Compound, Symmetry, System, Functional, Remark, Result
ZrAu2, I4/mmm, -, DFT-PBEsol, without LO-TO splitting, highest zone-center phonon frequency 191 cm-1
TiNiAgAl, "F-43m, no. 216", under 8 GPa, DFT-r2SCAN, -, lattice constant a 6.042 Å; density 7.271 g/cm³; mean distance to the nearest neighbour 2.616 Å; mean distance from the Ag site to its 8 nearest neighbours 2.616 Å